Computed values

Within r2SCAN, a carbon substitutional on aluminum (C_Al) in monoclinic ScAl7N8 (No. 8) (an ordered alloy, on the 2a site with 4 N neighbours at a mean 1.91 Å) is found to have a net atomic charge of C from Bader analysis, defect charge state +1 of 1.28 e, a net atomic charge of C from Bader analysis, defect charge state -1 of 0.58 e and a net atomic charge of C from Bader analysis, defect charge state -2 of 0.09 e.